Simulation summary

* HfTiN2Se in C2/m, monoclinic: HSE06 (remark: doubtful: it includes the strain energy of another functional's geometry) ΔEf -1.58 eV per atom